Calculated properties

Crystal	System	Method	Remark	Result
amorphous phase of In-Ga-Zn-O with 2:1:3 cation stoichiometry	O atom (bonded to 4 In; 3.05 Å from the defect) at interstitial H (charge -1; as H on metal; nearest metals Zn at 1.6 Å, Zn at 1.7 Å, In at 2.9 Å, In at 3.1 Å and Zn at 3.3 Å)	r2SCAN	such values missed their lab check; a learned potential made the glass; usually not the lowest form at this charge	NQCC C_Q for ¹⁷O -1.16 MHz; asymmetry η_Q of the quadrupole coupling tensor 0.81
amorphous In-Ga-Zn oxide (In:Ga:Zn = 1:3:2)	O atom (bonded to 1 In, 1 Ga and 1 Zn at 1.81 to 2.17 Å), defect-free, quenched sample 1	r2SCAN	such values missed their lab check; a learned potential made the glass	NQCC C_Q for ¹⁷O 4.86 MHz; asymmetry η_Q of the quadrupole coupling tensor 0.29
InGaZnO₄ (amorphous)	O atom (bonded to 1 In, 1 Ga and 2 Zn; 3.70 Å from the defect) at interstitial H (charge -1; as H on metal; nearest metals Zn at 1.7 Å, In at 1.9 Å, Zn at 2.4 Å, In at 3.1 Å and Ga at 3.5 Å)	r2SCAN	such values missed their lab check; a learned potential made the glass; usually not the lowest form at this charge	NQCC C_Q for ¹⁷O -1.28 MHz; asymmetry η_Q of the quadrupole coupling tensor 0.25
amorphous phase of In-Ga-Zn-O with 4:1:1 cation stoichiometry	O atom (bonded to 2 In and 2 Zn at 1.91 to 2.28 Å), defect-free, quenched sample 4	r2SCAN with semicore states	such values missed their lab check; a learned potential made the glass	NQCC C_Q for ¹⁷O 2.02 MHz
In₂O₃ (amorphous)	O atom (bonded to 3 In at 2.07 to 2.16 Å), defect-free, quenched sample 2	HSE06 on r2SCAN geometries	such values missed their lab check; a learned potential made the glass	NQCC C_Q for ¹⁷O 4.19 MHz
amorphous phase of In-Ga-Zn-O with 1:2:1 cation stoichiometry	O atom (bonded to 1 Ga and 2 Zn; 3.78 Å from the defect) at interstitial H (charge -1; as a hydroxyl; nearest metals Zn at 2.5 Å, Zn at 2.5 Å, Zn at 2.5 Å, Ga at 3.2 Å and Ga at 3.2 Å)	r2SCAN	such values missed their lab check; a learned potential made the glass; metals trap two of the electrons, and in HSE06 such forms are almost never as stable as charge +1; includes a lasting rearrangement of the glass	NQCC C_Q for ¹⁷O 2.95 MHz; asymmetry η_Q of the quadrupole coupling tensor 0.41
amorphous phase of In-Ga-Zn-O with 2:1:1 cation stoichiometry	O atom (bonded to 3 In and 1 Zn at 2.06 to 2.29 Å), defect-free, quenched sample 5	r2SCAN	such values missed their lab check; a learned potential made the glass; the sign means little, as η is near 1	NQCC C_Q for ¹⁷O 3.02 MHz; asymmetry η_Q of the quadrupole coupling tensor 0.90
amorphous oxide of Ga and Zn in the atomic ratio 5:1	O atom (bonded to 3 Ga and 1 Zn; 2.92 Å from the defect) at an O vacancy holding one H (charge +1; as H on metal; the missing O was bonded to 3 Ga; nearest metals Ga at 1.8 Å, Ga at 2.2 Å, Ga at 2.4 Å, Ga at 3.3 Å and Ga at 3.5 Å)	r2SCAN	such values missed their lab check; a learned potential made the glass	NQCC C_Q for ¹⁷O 2.59 MHz; asymmetry η_Q of the quadrupole coupling tensor 0.80
amorphous phase of In-Ga-Zn-O with 3:1:2 cation stoichiometry	O atom (bonded to 2 In, 1 Ga and 1 Zn; to 1 In, 1 Ga and 1 Zn without the defect; 3.99 Å from the defect) at an O vacancy holding two H (charge +2; as one H on metal and a hydroxyl; the missing O was bonded to 1 In, 1 Ga and 2 Zn; nearest metals Zn at 1.7 Å, Ga at 2.0 Å, Zn at 2.1 Å, In at 3.0 Å and Ga at 3.4 Å)	HSE06 on r2SCAN geometries	such values missed their lab check; a learned potential made the glass; includes a lasting rearrangement of the glass	NQCC C_Q for ¹⁷O 4.50 MHz
amorphous oxide of In and Ga in the atomic ratio 3:1	O atom (bonded to 3 In at 2.04 to 2.21 Å), defect-free, quenched sample 1	LAK on r2SCAN geometries	such values missed their lab check; a learned potential made the glass	NQCC C_Q for ¹⁷O 1.63 MHz
amorphous oxide of Ga and Zn in the atomic ratio 1:1	O atom (bonded to 2 Ga and 1 Zn at 1.83 to 1.93 Å), defect-free, quenched sample 1	r2SCAN with semicore states	such values missed their lab check; a learned potential made the glass	NQCC C_Q for ¹⁷O 5.18 MHz
amorphous In-Zn oxide (In:Zn = 1:3)	O atom (bonded to 1 In and 3 Zn; to 1 In and 4 Zn without the defect; 3.40 Å from the defect) at interstitial H (charge +1; as a hydroxyl; nearest metals Zn at 2.3 Å, Zn at 2.3 Å, Zn at 2.5 Å, Zn at 2.5 Å and In at 2.6 Å)	LAK on r2SCAN geometries	such values missed their lab check; a learned potential made the glass	NQCC C_Q for ¹⁷O -2.14 MHz
amorphous phase of In-Ga-Zn-O with 2:1:2 cation stoichiometry	O atom (of a hydroxyl; neighbours Zn at 1.90 Å (which has 4 O), In at 2.10 Å (6 O); H at 1.011 Å; 1.01 Å from the defect) at interstitial H (charge -1; as a hydroxyl; nearest metals Zn at 2.3 Å, Zn at 2.4 Å, In at 2.5 Å, In at 2.7 Å and In at 3.3 Å)	LAK on r2SCAN geometries	such values missed their lab check; a learned potential made the glass; metals trap two of the electrons, and in HSE06 such forms are almost never as stable as charge +1; includes a lasting rearrangement of the glass	NQCC C_Q for ¹⁷O 3.89 MHz; asymmetry η_Q of the quadrupole coupling tensor 0.68
amorphous phase of In-Ga-Zn-O with 1:3:6 cation stoichiometry	O atom (bonded to 3 Zn; 2.79 Å from the defect) at an O vacancy holding one H (charge +1; as H on metal; the missing O was bonded to 1 Ga and 3 Zn; nearest metals Ga at 1.7 Å, Zn at 2.1 Å, Zn at 2.4 Å, Zn at 2.8 Å and Zn at 3.3 Å)	HSE06 on r2SCAN geometries	such values missed their lab check; a learned potential made the glass	NQCC C_Q for ¹⁷O 4.52 MHz
amorphous phase of In-Ga-Zn-O with 2:2:1 cation stoichiometry	O atom (bonded to 3 In; 2.38 Å from the defect) at interstitial H (charge -1; as a hydroxyl; nearest metals Ga at 2.3 Å, In at 2.5 Å, In at 2.7 Å, In at 2.9 Å and Zn at 3.2 Å)	LAK on r2SCAN geometries	such values missed their lab check; a learned potential made the glass; metals trap two of the electrons, and in HSE06 such forms are almost never as stable as charge +1	NQCC C_Q for ¹⁷O 5.54 MHz
amorphous oxide of In and Ga in the atomic ratio 2:1	O atom (bonded to 3 In and 1 Ga; 3.75 Å from the defect) at interstitial H (charge +1; as a hydroxyl; nearest metals Ga at 2.4 Å, In at 2.7 Å, Ga at 2.8 Å, Ga at 3.0 Å and In at 3.2 Å)	HSE06 on r2SCAN geometries	such values missed their lab check; a learned potential made the glass	NQCC C_Q for ¹⁷O 2.43 MHz